Calculated properties

wurtzite BeO (P63mc), vacancy of O, charge -2 by r2SCAN (remark: such values missed their lab check, which had only other elements) → initial-state E_B(defective) − E_B(pristine) for Be 1s, averaged over 2 atoms 1.2 Å from the defect center -1.57 eV, initial-state Be 1s BE shift vs. pristine bulk (one atom, 1.6 Å from defect center) -1.23 eV, initial-state Be 1s BE shift vs. pristine bulk (one atom, 1.7 Å from defect center) -2.23 eV, initial-state Be 1s BE shift vs. pristine bulk (one atom, 2.1 Å from defect center) -2.59 eV